First-principles data

Compound; Space group; Method; Remark; Result
calcium aluminum silicide (Ca3Al2Si3); Cmcm; r2SCAN; metallic, and in good metals electrons carry most of the heat; "ratio of bulk modulus to shear modulus 1.46; speed of sound (longitudinal) 6.38 km/s; S-wave velocity VS 3.82 km/s; Debye sound velocity vD 4.23 km/s; Debye temp. 444 K; minimum lattice contribution to the thermal conductivity 0.97 W m-1 K-1"
LaCeRu2Sn2; Cm; r2SCAN; -; "interband imaginary permittivity ε″ at 0.5 eV 31; interband imaginary permittivity ε″ at 0.75 eV 34; interband imaginary permittivity ε″ at 1 eV 30; interband imaginary permittivity ε″ at 1.25 eV 26; interband imaginary permittivity ε″ at 1.5 eV 23; interband imaginary permittivity ε″ at 2 eV 20"
Al2GeO4(OH)2; C2/c; r2SCAN; -; "electron m* at 18° relative to the a axis 0.41 m₀; electron effective mass along the b axis 0.48 m₀; electron m* at 18° relative to the a–b plane normal 0.49 m₀"
vanadium iridium silicide (V2IrSi); Immm; r2SCAN; -; "unscreened Drude plasma frequency ħω_p 4.80 eV; minimum unscreened ħω_p over polarizations 3.04 eV; position of the lowest plasmon resonance 21.32 eV; solar absorptance αs (opaque) 42 %; T_vis of a 10 nm film 18 %; width of the photon-energy range with hyperbolic dispersion 0.00 eV"